Computed values

Q: What does r2SCAN+U+rVV10 shifted to the HSE06 gap give for the sodium lead chromium chloride NaPbCrCl₆ [P3̄1c]?
A: The long-wavelength index of refraction is 1.91, the clamped-ion dielectric permittivity ε(∞) is 3.67, the refractive index at a wavelength of 589 nm is 1.97, the static electronic birefringence is 0.066, the birefringence (λ = 589 nm) is 0.074 and the Abbe number Vd is 20.

Task: estimate the DFT (r2SCAN) result for Mg₃Pd₄Zn₄ intermetallic [I4/mmm].
Answer: abs. cross section per particle volume (small sphere in water, 400–700 nm) 31 μm²/μm³ and abs. cross section per particle volume (small sphere in water, 700–1350 nm) 2.0 μm²/μm³